- rhombohedral Dy3 K3 S8 U1 [R-3m]: hybrid DFT (HSE06) (remark: 4f levels left out) theoretical band-gap energy 2.74 eV
- orthorhombic Cs1 La2 Li1 S4 [Cmcm]: r²SCAN+rVV10 theoretical band-gap energy 2.30 eV
- tetragonal Au4 Mg2 Pt1 [I4/mmm]: DFT (r2SCAN) theoretical band-gap energy 0.00 eV
- monoclinic O9 Os3 Y1 [P2_1/m]: hybrid DFT (HSE06) theoretical band-gap energy 1.41 eV
- orthorhombic Ba2 Hf1 Mg1 Se5 [Cmc2_1]: hybrid DFT (HSE06) theoretical band-gap energy 1.63 eV
- bismuthinite (Bi2S3): hybrid DFT (HSE06) theoretical band-gap energy 1.98 eV; vs observed: band gap 1.3 eV (direct)
- trigonal Bi1 O6 Rb3 Sb2 [P-3m1]: hybrid DFT (HSE06) theoretical band-gap energy 2.43 eV
- Pb2MgNpO8 [Cmmm]: hybrid DFT (HSE06) theoretical band-gap energy 2.97 eV
- orthorhombic Al4 Ni1 Y1 [Pmma]: DFT (r2SCAN) theoretical band-gap energy 0.00 eV
- Sr6Ge2NS [P21/c]: hybrid DFT (HSE06) theoretical band-gap energy 0.00 eV
- monoclinic Co1 Sn3 Te1 [P2_1]: hybrid DFT (HSE06) theoretical band-gap energy 0.00 eV
- monoclinic In1 La6 Te5 [C2/m]: r²SCAN+rVV10 theoretical band-gap energy 0.00 eV
- monoclinic As1 K1 Se2 [Cc]: hybrid DFT (HSE06) theoretical band-gap energy 2.29 eV
- monoclinic Ag1 Fe2 S3 [P2_1/c]: hybrid DFT (HSE06) theoretical band-gap energy 2.17 eV
- monoclinic As4 Ca2 Pa1 Pu1 [P2/m]: r²SCAN+rVV10 theoretical band-gap energy 0.00 eV
- orthorhombic Au1 I1 O1 Rb4 [Cmcm]: r²SCAN+rVV10 theoretical band-gap energy 0.99 eV
- monoclinic C13H17BrClNO2 [P2_1]: r²SCAN+rVV10 theoretical band-gap energy 4.50 eV
- triclinic C9H7NaO7 [P-1]: r²SCAN+rVV10 theoretical band-gap energy 3.44 eV
- hexagonal N3 Sc4 Sn1 [P6_3/mmc]: hybrid DFT (HSE06) theoretical band-gap energy 0.00 eV
- triclinic C9H11ClN2O [P-1]: hybrid DFT (HSE06) theoretical band-gap energy 3.67 eV
- tetragonal Mo1 Ni12 Sn3 [P4/mmm]: DFT (r2SCAN) theoretical band-gap energy 0.00 eV
- orthorhombic Cu1 S2 Sc1 Se1 Sn1 [Cmcm]: hybrid DFT (HSE06) theoretical band-gap energy 1.28 eV
- triclinic Li1 Mo2 Na3 O6 [P-1]: hybrid DFT (HSE06) theoretical band-gap energy 1.86 eV
- tetragonal Nd1 Ni2 P2 [I4/mmm]: DFT (r2SCAN) (remark: 4f levels left out) theoretical band-gap energy 0.00 eV
- monoclinic H1 N3 Pa2 [C2/m]: hybrid DFT (HSE06) theoretical band-gap energy 2.43 eV
- monoclinic Cu2 Mn2 O7 [C2/c]: hybrid DFT (HSE06) theoretical band-gap energy 2.51 eV
- tetragonal Pt1 Rh3 Si4 Y2 [P-4m2]: DFT (r2SCAN) theoretical band-gap energy 0.00 eV
- CrRu3P2 [Pmc21]: hybrid DFT (HSE06) theoretical band-gap energy 0.00 eV
- tetragonal Na4 Po1 S1 [I4_1/amd]: r²SCAN+rVV10 theoretical band-gap energy 2.07 eV
- rhombohedral Na3 Pu3 S8 Ta1 [R-3m]: hybrid DFT (HSE06) theoretical band-gap energy 0.30 eV
- monoclinic Ce1 S6 Sc2 Tl3 [C2/m]: r²SCAN+rVV10 theoretical band-gap energy 0.52 eV
- orthorhombic Ac1 N1 O1 Yb1 [Pca2_1]: hybrid DFT (HSE06) theoretical band-gap energy 0.85 eV